Calculated properties

Compound	Space group	Method	Electrons per atom (filled shells, S 3p)	Band centre from the valence band top (filled shells, S 3p) [eV]
YAgSnS3	Pnma, no. 62	r2SCAN meta-GGA	4.8	-2.64